Computed values

Al/Ir-terminated (110) face of IrAl with one germanium atom substituted at a top-layer aluminum site
functional: r²SCAN+rVV10 on rescaled rev-vdW-DF2 geometries
remark: the same calculation in rev-vdW-DF2 missed its lab check on pure metals
substitution energy (Ge taken from solid Ge, Al returned to solid Al): 0.67 eV
segregation energy (from the like site 4.4 Å deep, negative if this site is favored): -1.57 eV